{"formula": "CH3CHCH* -> CH2CHCH* + H* on PtSi(011) with Si termination, in the b < a < c setting", "xc": "harmonic transition-state theory on RPBE//rev-vdW-DF2", "log10 of the forward rate constant in s⁻¹ (200 °C)": 2.4, "log10 of the forward rate constant in s⁻¹ (300 °C)": 4.0, "log10 of the forward rate constant in s⁻¹ (400 °C)": 5.2, "log10 of the backward rate constant in s⁻¹ (300 °C, per site at unit coverages)": 0.1}
{"formula": "surface reaction Al(CH3)3(ads) + RuF5(ads) → Al(CH3)3F(ads) + RuF4(ads) on Al-terminated RuAl(100)", "xc": "harmonic transition-state theory on rev-vdW-DF2", "remark": "this method missed its lab check on barriers; a lower minimum lies just before the saddle; DFT didn't follow the whole path", "log10 of the forward rate constant in s⁻¹ (200 °C, per site at unit coverages)": 10.9, "log10 of the forward rate constant in s⁻¹ (300 °C, per site at unit coverages)": 11.4, "log10 of the forward rate constant in s⁻¹ (400 °C, per site at unit coverages)": 11.8}
{"formula": "*RhCl(CO)2 + *B → *Rh(CO)2 + *BCl on Rh(211)", "xc": "harmonic transition-state theory on RPBE//rev-vdW-DF2", "remark": "a lower path, on which other bonds change too, may exist; the barrier may be too low, as DFT didn't follow the whole path", "log10 of the forward rate constant in s⁻¹ (200 °C, per site at unit coverages)": 2.8, "log10 of the forward rate constant in s⁻¹ (300 °C, per site at unit coverages)": 4.6, "log10 of the forward rate constant in s⁻¹ (400 °C, per site at unit coverages)": 5.8, "log10 of the backward rate constant in s⁻¹ (300 °C, per site at unit coverages)": 3.8}
{"formula": "surface reaction W(CH3)* + H* = W* + CH4* on the (110) facet of W", "xc": "harmonic transition-state theory on optB88-vdW//rev-vdW-DF2", "remark": "the same calculation in rev-vdW-DF2 missed its lab check on barriers; only an estimate, as no saddle converged", "log10 of the forward rate constant in s⁻¹ (200 °C, per site at unit coverages)": 3.1, "log10 of the forward rate constant in s⁻¹ (300 °C, per site at unit coverages)": 4.8, "log10 of the forward rate constant in s⁻¹ (400 °C, per site at unit coverages)": 5.9, "log10 of the backward rate constant in s⁻¹ (300 °C, per site at unit coverages)": 7.8}
{"formula": "the reaction (CH3)2NNH2* → N(CH3)2* + NH2* on Ir(111)", "xc": "harmonic transition-state theory on r²SCAN+rVV10//rev-vdW-DF2", "remark": "the same calculation in rev-vdW-DF2 missed its lab check on barriers", "log10 of the forward rate constant in s⁻¹ (200 °C)": 10.6, "log10 of the forward rate constant in s⁻¹ (300 °C)": 11.0, "log10 of the forward rate constant in s⁻¹ (400 °C)": 11.3, "log10 of the backward rate constant in s⁻¹ (300 °C, per site at unit coverages)": 1.9, "log10 of the reaction probability per collision from the gas (300 °C)": 0.0}
{"formula": "dissociation of adsorbed SiHCl into SiH* and Cl* on Si-terminated t-WSi2(112) (tetragonal)", "xc": "harmonic transition-state theory on RPBE//rev-vdW-DF2", "log10 of the forward rate constant in s⁻¹ (200 °C)": 9.7, "log10 of the forward rate constant in s⁻¹ (300 °C)": 10.2, "log10 of the forward rate constant in s⁻¹ (400 °C)": 10.5}
{"formula": "Langmuir–Hinshelwood step TiF4* + H* → TiF3* + HF* on the Al-terminated (110) face of γ-TiAl", "xc": "harmonic transition-state theory on RPBE//rev-vdW-DF2", "log10 of the forward rate constant in s⁻¹ (200 °C, per site at unit coverages)": -12.4, "log10 of the forward rate constant in s⁻¹ (300 °C, per site at unit coverages)": -7.8, "log10 of the forward rate constant in s⁻¹ (400 °C, per site at unit coverages)": -4.6}
{"formula": "reaction cyclo[CH2CH2CH2CH2CH]* → cyclo[CH2CH2CH2CHCH]* + H* on N-terminated ε-TaN(10-11)", "xc": "harmonic transition-state theory on optB88-vdW//rev-vdW-DF2", "remark": "the same calculation in rev-vdW-DF2 missed its lab check on barriers", "log10 of the forward rate constant in s⁻¹ (200 °C)": 11.2, "log10 of the forward rate constant in s⁻¹ (300 °C)": 11.6, "log10 of the forward rate constant in s⁻¹ (400 °C)": 11.9, "log10 of the backward rate constant in s⁻¹ (300 °C, per site at unit coverages)": 4.5}
{"formula": "decomposition of adsorbed CNH to adsorbed NH and adsorbed atomic carbon on the Mo(110) surface", "xc": "harmonic transition-state theory on RPBE//rev-vdW-DF2", "log10 of the forward rate constant in s⁻¹ (200 °C)": 3.3, "log10 of the forward rate constant in s⁻¹ (300 °C)": 5.0, "log10 of the forward rate constant in s⁻¹ (400 °C)": 6.3, "log10 of the backward rate constant in s⁻¹ (300 °C, per site at unit coverages)": -3.7}
{"formula": "reaction Ru(dmpd)* → Ru* + dmpd* on Ru(10-15)", "case": "dmpd: 2,4-dimethylpentadienyl", "xc": "harmonic transition-state theory on rev-vdW-DF2", "remark": "this method missed its lab check on barriers; an earlier saddle may be higher", "log10 of the forward rate constant in s⁻¹ (200 °C)": 9.8, "log10 of the forward rate constant in s⁻¹ (300 °C)": 10.3, "log10 of the forward rate constant in s⁻¹ (400 °C)": 10.6, "log10 of the backward rate constant in s⁻¹ (300 °C, per site at unit coverages)": 7.9}
{"formula": "the reaction RuCl2(CO)3* + SiI3* → RuCl(CO)3* + SiClI3* on Ru/Si-terminated CsCl-type RuSi(110)", "xc": "harmonic transition-state theory on rev-vdW-DF2", "remark": "this method missed its lab check on barriers; further bonds break past the saddle", "log10 of the forward rate constant in s⁻¹ (200 °C, per site at unit coverages)": 1.7, "log10 of the forward rate constant in s⁻¹ (300 °C, per site at unit coverages)": 3.8, "log10 of the forward rate constant in s⁻¹ (400 °C, per site at unit coverages)": 5.3, "log10 of the backward rate constant in s⁻¹ (300 °C, per site at unit coverages)": 13.1}
{"formula": "surface reaction Al(acac)I(ads) → AlI(ads) + acac(ads) on the Al/Ir termination of IrAl(110)", "case": "acac: acetylacetonate", "xc": "harmonic transition-state theory on optB88-vdW//rev-vdW-DF2", "remark": "the same calculation in rev-vdW-DF2 missed its lab check on barriers; DFT didn't follow the whole path", "log10 of the forward rate constant in s⁻¹ (200 °C)": -1.9, "log10 of the forward rate constant in s⁻¹ (300 °C)": 0.7, "log10 of the forward rate constant in s⁻¹ (400 °C)": 2.6, "log10 of the backward rate constant in s⁻¹ (300 °C, per site at unit coverages)": 9.0}
{"formula": "the reaction cyclo[C(CH)CCHCHCH]* → CHCCHCHCHC* on Si-terminated IrSi(011) (axes b < a < c)", "xc": "harmonic transition-state theory on RPBE//rev-vdW-DF2", "remark": "a much lower path may exist", "log10 of the forward rate constant in s⁻¹ (200 °C)": -8.3, "log10 of the forward rate constant in s⁻¹ (300 °C)": -4.7, "log10 of the forward rate constant in s⁻¹ (400 °C)": -2.2, "log10 of the backward rate constant in s⁻¹ (300 °C)": 3.5}
{"formula": "the reaction MoO(NH)Cl* → MoO(NH)* + Cl* on Mo/N-terminated β-Mo2N(001)", "xc": "harmonic transition-state theory on rev-vdW-DF2", "remark": "this method missed its lab check on barriers; the program warned about an electronic state", "log10 of the forward rate constant in s⁻¹ (200 °C)": 9.5, "log10 of the forward rate constant in s⁻¹ (300 °C)": 10.1, "log10 of the forward rate constant in s⁻¹ (400 °C)": 10.6, "log10 of the backward rate constant in s⁻¹ (300 °C, per site at unit coverages)": 5.8}
{"formula": "HCN* → CN* + H* on Al/Ni-terminated NiAl(110) with 7.5 preadsorbed Al(CH3) per nm²", "case": "lateral cell area: 0.94 nm²", "xc": "harmonic transition-state theory on r²SCAN+rVV10//rev-vdW-DF2", "remark": "the same calculation in rev-vdW-DF2 missed its lab check on clean surfaces' barriers; an adsorbed state may be short-lived; the barrier may be too high, as the path starts above the reactants' lowest state; the saddle has no imaginary mode on a rigid slab; the layer rearranges into a higher form than its reference, and a lower one may exist; may be too fast, as any rise to the separated fragments isn't counted", "log10 of the forward rate constant in s⁻¹ (200 °C)": -7.3, "log10 of the forward rate constant in s⁻¹ (300 °C)": -3.6, "log10 of the forward rate constant in s⁻¹ (400 °C)": -1.0}
{"formula": "surface reaction CH3CCC(CH3)O_ads → CH3CCCCH3_ads + O_ads on RhAl(110), Al/Rh termination", "xc": "harmonic transition-state theory on RPBE//rev-vdW-DF2", "log10 of the forward rate constant in s⁻¹ (200 °C)": -0.4, "log10 of the forward rate constant in s⁻¹ (300 °C)": 1.9, "log10 of the forward rate constant in s⁻¹ (400 °C)": 3.5, "log10 of the backward rate constant in s⁻¹ (300 °C, per site at unit coverages)": 5.1, "log10 of the reaction probability per collision from the gas (300 °C)": -5.5}
{"formula": "surface reaction CH3NHCCH2_ads → CH2CNHCH2_ads + H_ads on CoSi(100), Co/Si termination", "xc": "harmonic transition-state theory on rev-vdW-DF2", "remark": "this method missed its lab check on barriers", "log10 of the forward rate constant in s⁻¹ (200 °C)": 3.9, "log10 of the forward rate constant in s⁻¹ (300 °C)": 5.4, "log10 of the forward rate constant in s⁻¹ (400 °C)": 6.5, "log10 of the backward rate constant in s⁻¹ (300 °C, per site at unit coverages)": 8.3}
{"formula": "the reaction cyclo[CCCHCHCH]* → CCHCHCHC* on Al-terminated Al3Ti(110)", "xc": "harmonic transition-state theory on RPBE//rev-vdW-DF2", "log10 of the forward rate constant in s⁻¹ (200 °C)": 6.8, "log10 of the forward rate constant in s⁻¹ (300 °C)": 8.0, "log10 of the forward rate constant in s⁻¹ (400 °C)": 8.9, "log10 of the backward rate constant in s⁻¹ (300 °C)": 13.1}
{"formula": "reaction Co(Me-amd)2* → Co(CH3NC(CH3)NCH2)(Me-amd)* + H* on Co(0001)", "case": "Me-amd: N,N'-dimethylacetamidinate", "xc": "harmonic transition-state theory on optB88-vdW//rev-vdW-DF2", "remark": "the same calculation in rev-vdW-DF2 missed its lab check on barriers", "log10 of the forward rate constant in s⁻¹ (200 °C)": 6.1, "log10 of the forward rate constant in s⁻¹ (300 °C)": 7.3, "log10 of the forward rate constant in s⁻¹ (400 °C)": 8.1, "log10 of the backward rate constant in s⁻¹ (300 °C, per site at unit coverages)": 7.0, "log10 of the reaction probability per collision from the gas (300 °C)": 0.0}
{"formula": "elementary step MoOCl2* + * → MoOCl* + Cl* on Mo3Si(110) with Si termination", "xc": "harmonic transition-state theory on optB88-vdW//rev-vdW-DF2", "remark": "the same calculation in rev-vdW-DF2 missed its lab check on barriers; the saddle is mainly another motion than the bond's breaking", "log10 of the forward rate constant in s⁻¹ (200 °C)": 11.3, "log10 of the forward rate constant in s⁻¹ (300 °C)": 11.6, "log10 of the forward rate constant in s⁻¹ (400 °C)": 11.8, "log10 of the backward rate constant in s⁻¹ (300 °C, per site at unit coverages)": 10.8}
{"formula": "scission of CH3NHC* into CH2NHC* and H* on the (100) face of the δ phase of Ni2Si terminated by Ni (axes b < a < c)", "xc": "harmonic transition-state theory on RPBE//rev-vdW-DF2", "log10 of the forward rate constant in s⁻¹ (200 °C)": 3.5, "log10 of the forward rate constant in s⁻¹ (300 °C)": 5.2, "log10 of the forward rate constant in s⁻¹ (400 °C)": 6.3, "log10 of the backward rate constant in s⁻¹ (300 °C, per site at unit coverages)": 11.4}
{"formula": "*AlH(N(CH3)3) → *Al(N(CH3)3) + *H step on copper (111)", "xc": "harmonic transition-state theory on optB88-vdW//rev-vdW-DF2", "remark": "the same calculation in rev-vdW-DF2 missed its lab check on barriers", "log10 of the forward rate constant in s⁻¹ (200 °C)": 9.0, "log10 of the forward rate constant in s⁻¹ (300 °C)": 9.7, "log10 of the forward rate constant in s⁻¹ (400 °C)": 10.1, "log10 of the backward rate constant in s⁻¹ (300 °C, per site at unit coverages)": 11.6}
{"formula": "decomposition of *CH2C(C)CHCHC to *CHCHC and *CH2CC over ScSi(010) terminated by both Sc and Si (lattice constants c < a < b)", "xc": "harmonic transition-state theory on optB88-vdW//rev-vdW-DF2", "remark": "the same calculation in rev-vdW-DF2 missed its lab check on barriers", "log10 of the forward rate constant in s⁻¹ (200 °C)": 0.2, "log10 of the forward rate constant in s⁻¹ (300 °C)": 2.5, "log10 of the forward rate constant in s⁻¹ (400 °C)": 4.1, "log10 of the backward rate constant in s⁻¹ (300 °C, per site at unit coverages)": 2.8}
{"formula": "surface step Ti(NH)I3* + H* → Ti(NH)I2* + HI* on the N/Ti-terminated (100) face of TiN", "xc": "harmonic transition-state theory on r²SCAN+rVV10//rev-vdW-DF2", "remark": "the same calculation in rev-vdW-DF2 missed its lab check on barriers; only an estimate, as no saddle converged", "log10 of the forward rate constant in s⁻¹ (200 °C, per site at unit coverages)": -6.7, "log10 of the forward rate constant in s⁻¹ (300 °C, per site at unit coverages)": -3.2, "log10 of the forward rate constant in s⁻¹ (400 °C, per site at unit coverages)": -0.8, "log10 of the backward rate constant in s⁻¹ (300 °C, per site at unit coverages)": 12.5}